Calculated properties

With r²SCAN, we obtain for c-Na3SbS4 an E_form of -0.9 eV atom⁻¹.
Calculations on CsPdGaF6 (cesium palladium gallium fluoride) (#149) with r²SCAN yield an E_form of -2.5 eV atom⁻¹.